First-principles data

With DFT (PBEsol), we obtain for rhombohedral TlCsCl2 in R3m a calculated widest gap near the Fermi level of 3.387 eV and a calculated gap between filled and empty levels of 3.387 eV.
With DFT (PBEsol), we obtain for Ge incorporated on the As sublattice in orthorhombic SnMgPAs in I212121 (1 of 8 replaced) a calculated widest gap near the Fermi level of 0.535 eV and a calculated gap between filled and empty levels of 0.000 eV.